Calculated properties

| crystal | symmetry | case | functional | remark | result |
|---|---|---|---|---|---|
| ordered W0.5Mo2.5Al | P-4m2 | neutral vacancy on the molybdenum sublattice (site 1 of 2), 32-atom cell, from the pure elements | MS0 | doubtful: it includes the strain energy of another functional's geometry | E_form 3.71 eV |
| HNiOF | R3m | - | DD-PBE0 | - | calculated largest gap near E_F 6.127 eV; calculated energy separation between the highest filled and lowest empty states 6.127 eV; maximum site-projected spin moment 1.746 Bohr magnetons |
| InZn3 | - | (001) slab, about 8 Å thick, with Cd for the outermost In | DFT (LDA) | doubtful | density of states N(E) averaged over approximately E_F ± 0.2 eV 0.394 states/eV per atom |
| Ti3MgO6 | R-3 | - | DFT-HSE06 | - | average electron effective mass 1.77 m0 |
| ScO2 (scandium dioxide) | C2/m | (010) facet, 10.1 Å film | MACE-MPA-0 (machine-learned potential) | - | E_surf 1.22 J/m2 |
| Mn2Y3Ge7 | Cmmm | - | DFT (LDA) | doubtful: it includes the strain energy of another functional's geometry | formation enthalpy -0.54 eV per atom |
| ZnMg2O3 | Cmc21 | (110) facet, 9.8 Å film | revTPSS | doubtful: it includes the strain energy of another functional's geometry | E_surf 1.24 J/m2 |
| full-Heusler Fe2ZrSi | - | neutral vacancy on the zirconium sublattice, 32-atom cell, from the pure elements | MACE-MPA-0 (machine-learned potential) | - | E_form 1.53 eV |